Simulation summary

When Li4CuNBr2 (Immm) is calculated with HSE06 hybrid DFT, the calculated least direct gap is 2.43 eV.
When K2Ni(SeO3)2 (R-3m, no. 166) is calculated with r2SCAN meta-GGA, the calculated least direct gap is 3.10 eV.